{"compound": "MgPH", "space_group": "P2₁/m", "method": "HSE06 hybrid DFT", "computed min. direct gap [eV]": 3.10, "mass density [g/cm3]": 1.79, "formation energy with respect to competing phases [meV/atom]": 29}
{"compound": "NaTl", "space_group": "P4/mmm", "method": "r2SCAN meta-GGA", "magnetic moment [μ_B/atom]": 0.00}